formula, symmetry, method, bulk modulus [GPa]
Hg₃S₂Se, I-4m2, LDA, 62
GeSi₅, Imm2, LDA, 93